Computed values

HSE06@PBE gives BaMgTe2O7 in Ama2 a calculated bandgap of 3.81 eV.
WC gives TiPtSe₂Te₂ in P3̄m1 a calculated bandgap of 0.00 eV.
GGA-PBEsol gives TiMoN₂ in P6̄m2 (-1.2% uniaxial deformation along [11̄00]) a calculated bandgap of 0.00 eV.
BLYP+SOC predicts that a sheet of ZrSSe has a calculated bandgap of 0.54 eV.
r²SCAN gives Zn₂HfSnO₆ in R3 (+2% biaxial strain parallel to (0001)) a calculated bandgap of 3.19 eV.
GGA-PBE predicts that CoAgCuAl in I4̄m2 (-2% biaxial strain parallel to (001)) has a calculated bandgap of 0.00 eV.
WC gives cotunnite-type strontium hydride in Pnma a calculated bandgap of 2.93 eV.
As measured, SrSnO3 (Pnma) has a band gap of 3.93 eV. SCAN gives cubic strontium stannate a calculated bandgap of 2.11 eV.
PBE0@PBE predicts that magnesium sulphide in P6₃mc has a calculated bandgap of 5.08 eV.
MS2 predicts that TaMoCo₆ in P6̄m2 has a calculated bandgap of 0.00 eV.
GFN1-xTB (tight binding) gives ordered Sn₀.₁Si₀.₉ in R3m (applied [112̄0]–[0001] shear of +1.5%) (remark: doubtful: so small a gap may close between the k-points) a calculated bandgap of 0.08 eV.
GGA-PBEsol predicts that Li2TaNbO6 in R-3 has a calculated bandgap of 2.83 eV.
GGA-PBEsol predicts that MgZnGe2O6 in R3 has a calculated bandgap of 2.94 eV.
DFT-LDA predicts that Pd₃AgAuIn in P3m1 has a calculated bandgap of 0.00 eV.
GGA-PBE predicts that CdPbBi₂ in P4̄m2 has a calculated bandgap of 0.00 eV.
DFT-LDA predicts that ordered In₀.₇₅Ga₀.₂₅Se in P3m1 (remark: doubtful: the gap is so narrow that the bands may be crossed or inverted) has a calculated bandgap of 0.12 eV.